Computed values

| Compound | Symmetry | Functional | Result |
|---|---|---|---|
| Cl<sub>3</sub>F<sub>2</sub>Sb | I-4 | r2SCAN+D4 | smallest principal value of the conduction-band effective mass tensor 0.56 m_e; electron effective mass in the heaviest direction 1.05 m_e; conduction-band density of states effective mass 0.80 m_e; splitting between the lowest and next conduction bands at the conduction band minimum 1.06 eV; smallest vertical gap to the next band up among states near the conduction band edge 0.91 eV; energy separation between the CBM and the opposite-spin conduction band edge 0.00 eV |
| Zn2Sn3O8 | P4332 | r2SCAN | smallest principal value of the conduction-band effective mass tensor 0.26 m_e; electron effective mass in the heaviest direction 0.26 m_e; splitting between the lowest and next conduction bands at the conduction band minimum 3.00 eV; smallest vertical gap to the next band up among states near the conduction band edge 2.70 eV; energy separation between the CBM and the opposite-spin conduction band edge 0.00 eV; hole effective mass in the lightest direction 5.66 m_e |
| HgIn<sub>2</sub>O<sub>4</sub> | Fd-3m | r2SCAN | smallest principal value of the conduction-band effective mass tensor 0.14 m_e; electron effective mass in the heaviest direction 0.14 m_e; splitting between the lowest and next conduction bands at the conduction band minimum 3.04 eV; smallest vertical gap to the next band up among states near the conduction band edge 2.96 eV; energy separation between the CBM and the opposite-spin conduction band edge 0.00 eV; hole effective mass in the lightest direction 3.99 m_e |
| GeIBr | R-3m | a calculation of effective masses (r2SCAN on HSE06+D3's structure, without spin-orbit coupling) | smallest principal value of the conduction-band effective mass tensor 0.27 m_e; electron effective mass in the heaviest direction 5.44 m_e; conduction-band density of states effective mass 0.58 m_e; splitting between the lowest and next conduction bands at the conduction band minimum 0.23 eV; smallest vertical gap to the next band up among states near the conduction band edge 0.10 eV; energy separation between the CBM and the opposite-spin conduction band edge 0.00 eV |
| Be<sub>2</sub>MgP<sub>2</sub> | P-3m1 | r2SCAN+rVV10 | smallest principal value of the conduction-band effective mass tensor 0.25 m_e; electron effective mass in the heaviest direction 0.38 m_e; smallest vertical gap to the next band up among states near the conduction band edge 4.57 eV; energy separation between the CBM and the opposite-spin conduction band edge 0.00 eV; hole effective mass in the lightest direction 0.51 m_e; maximum eigenvalue of the hole effective-mass tensor 1.33 m_e |
| CaPb3Te4 | R-3m | r2SCAN+rVV10 | smallest principal value of the conduction-band effective mass tensor 0.20 m_e; electron effective mass in the heaviest direction 1.07 m_e; splitting between the lowest and next conduction bands at the conduction band minimum 0.39 eV; smallest vertical gap to the next band up among states near the conduction band edge 0.32 eV; energy separation between the CBM and the opposite-spin conduction band edge 0.00 eV; hole effective mass in the lightest direction 0.15 m_e |
| chalcopyrite As<sub>2</sub>MgSn | I-42d | r2SCAN | smallest principal value of the conduction-band effective mass tensor 0.10 m_e; electron effective mass in the heaviest direction 0.10 m_e; splitting between the lowest and next conduction bands at the conduction band minimum 0.83 eV; smallest vertical gap to the next band up among states near the conduction band edge 0.76 eV; energy separation between the CBM and the opposite-spin conduction band edge 0.00 eV; hole effective mass in the lightest direction 0.44 m_e |
| IrSb<sub>2</sub> | P2<sub>1</sub>/c | r2SCAN | smallest principal value of the conduction-band effective mass tensor 0.40 m_e; electron effective mass in the heaviest direction 1.47 m_e; splitting between the lowest and next conduction bands at the conduction band minimum 0.98 eV; smallest vertical gap to the next band up among states near the conduction band edge 0.00 eV; energy separation between the CBM and the opposite-spin conduction band edge 0.00 eV; hole effective mass in the lightest direction 0.18 m_e |